DFT results

Formula  Functional  Remark  log₁₀ of the forward rate constant k_f (s⁻¹) at 200 °C  log₁₀ of the forward rate constant k_f (s⁻¹) at 300 °C  log₁₀ of the forward rate constant k_f (s⁻¹) at 400 °C  log10(k_rev/s⁻¹) at 300 °C, per site at unit coverages
elementary step Al(C2H5)3I* → Al(C2H5)2I* + C2H5* on Al-terminated γ-phase TiAl(110)  harmonic transition-state theory on optB88-vdW//rev-vdW-DF2  the same calculation in rev-vdW-DF2 missed its lab check on barriers  7.3  8.2  8.9  6.2